First-principles data

## decomposition of adsorbed CH2C(C)C(C)CO to adsorbed CH2C(C)CC and adsorbed CO on the Ru(0001) surface
harmonic transition-state theory on optB88-vdW//rev-vdW-DF2 results
remark: the same calculation in rev-vdW-DF2 missed its lab check on barriers
log10 of the forward rate constant in s⁻¹ at 200 °C: 7.3
log10 of the forward rate constant in s⁻¹ at 300 °C: 8.4
log10 of the forward rate constant in s⁻¹ at 400 °C: 9.1
base-10 logarithm of the per-site reverse rate constant in s⁻¹ at 300 °C and unit coverages: 2.0